Compound; Symmetry; Case; Theory; Calculated minimum direct band gap [eV]
Cd3Zn2Se3Te2; Cm; [100] axis strained uniaxially by -0.75%; DFT (PBEsol); 0.433